DFT results

We ran r2SCAN meta-GGA on CuNiSe2 in P-1 and found that its zz component of the Cu electric-field-gradient tensor in its principal axis system is -2.02 ×10²¹ V/m², its asymmetry parameter of the electric field gradient at Cu is 0.17, its abs(CQ) for Cu is 10.7 MHz, its highest NQR transition frequency for Cu is 5.39 MHz, its zz component of the Ni electric-field-gradient tensor in its principal axis system is -5.63 ×10²¹ V/m² and its asymmetry parameter of the electric field gradient at Ni is 0.51.

When Al6AuBa in P4/mmm is calculated with r2SCAN meta-GGA, the zz component of the Ba electric-field-gradient tensor in its principal axis system is 5.46 ×10²¹ V/m², the asymmetry parameter of the electric field gradient at Ba is 0.00, the abs(CQ) for Ba is 31.2 MHz and the highest NQR transition frequency for Ba is 15.6 MHz.

We ran r2SCAN meta-GGA on Fe3Mn in P63/mmc and found that its zz component of the Mn electric-field-gradient tensor in its principal axis system is -0.66 ×10²¹ V/m², its asymmetry parameter of the electric field gradient at Mn is 0.00, its abs(CQ) for Mn is 5.24 MHz, its highest NQR transition frequency for Mn is 1.57 MHz, its zz component of the Fe electric-field-gradient tensor in its principal axis system is -2.40 ×10²¹ V/m² and its asymmetry parameter of the electric field gradient at Fe is 0.67.

When CdMgNa2F6 in P21/c is calculated with r2SCAN meta-GGA, the zz component of the Na electric-field-gradient tensor in its principal axis system is -0.81 ×10²¹ V/m², the asymmetry parameter of the electric field gradient at Na is 0.63, the abs(CQ) for Na is 2.02 MHz, the highest NQR transition frequency for Na is 1.08 MHz, the zz component of the Mg electric-field-gradient tensor in its principal axis system is 0.32 ×10²¹ V/m² and the asymmetry parameter of the electric field gradient at Mg is 0.85.

When Rh2Zr in C2/m is calculated with r2SCAN meta-GGA, the zz component of the Zr electric-field-gradient tensor in its principal axis system is 2.24 ×10²¹ V/m², the asymmetry parameter of the electric field gradient at Zr is 0.28, the abs(CQ) for Zr is 9.51 MHz and the highest NQR transition frequency for Zr is 2.81 MHz.

We ran r2SCAN meta-GGA on Mg8Zn3Ga2 in Cmmm and found that its zz component of the Ga electric-field-gradient tensor in its principal axis system is 3.73 ×10²¹ V/m², its asymmetry parameter of the electric field gradient at Ga is 0.09, its abs(CQ) for Ga is 15.4 MHz and its highest NQR transition frequency for Ga is 7.72 MHz.

When VAgCl6 in R-3 is calculated with r2SCAN meta-GGA, the zz component of the Ag electric-field-gradient tensor in its principal axis system is -0.61 ×10²¹ V/m², the asymmetry parameter of the electric field gradient at Ag is 0.00, the zz component of the V electric-field-gradient tensor in its principal axis system is 0.79 ×10²¹ V/m², the asymmetry parameter of the electric field gradient at V is 0.00, the abs(CQ) for V is 0.995 MHz and the highest NQR transition frequency for V is 0.213 MHz.

When CoHf2As in P21/m is calculated with r2SCAN meta-GGA, the zz component of the Co electric-field-gradient tensor in its principal axis system is -3.97 ×10²¹ V/m², the asymmetry parameter of the electric field gradient at Co is 0.54, the abs(CQ) for Co is 40.3 MHz, the highest NQR transition frequency for Co is 8.38 MHz, the zz component of the As electric-field-gradient tensor in its principal axis system is 1.32 ×10²¹ V/m² and the asymmetry parameter of the electric field gradient at As is 0.38.

We ran r2SCAN meta-GGA on AlAu2Nb2 in Cmmm and found that its zz component of the Nb electric-field-gradient tensor in its principal axis system is -3.68 ×10²¹ V/m², its asymmetry parameter of the electric field gradient at Nb is 0.69, its abs(CQ) for Nb is 28.5 MHz, its highest NQR transition frequency for Nb is 4.56 MHz, its zz component of the Al electric-field-gradient tensor in its principal axis system is 2.07 ×10²¹ V/m² and its asymmetry parameter of the electric field gradient at Al is 0.04.

When AuCu2RbS2 in C2/m is calculated with r2SCAN+rVV10, the zz component of the Rb electric-field-gradient tensor in its principal axis system is 2.45 ×10²¹ V/m², the asymmetry parameter of the electric field gradient at Rb is 0.17, the abs(CQ) for Rb is 7.91 MHz, the highest NQR transition frequency for Rb is 3.98 MHz, the zz component of the Cu electric-field-gradient tensor in its principal axis system is -7.88 ×10²¹ V/m² and the asymmetry parameter of the electric field gradient at Cu is 0.18.

When Al3RhSc6 in P21/m is calculated with r2SCAN meta-GGA, the zz component of the Rh electric-field-gradient tensor in its principal axis system is -4.88 ×10²¹ V/m² and the asymmetry parameter of the electric field gradient at Rh is 0.06.

When Ga2YBa3O8 in C2/m is calculated with r2SCAN meta-GGA, the zz component of the Y electric-field-gradient tensor in its principal axis system is -6.13 ×10²¹ V/m², the asymmetry parameter of the electric field gradient at Y is 0.42, the zz component of the Ga electric-field-gradient tensor in its principal axis system is -1.77 ×10²¹ V/m², the asymmetry parameter of the electric field gradient at Ga is 0.13, the abs(CQ) for Ga is 7.31 MHz and the highest NQR transition frequency for Ga is 3.67 MHz.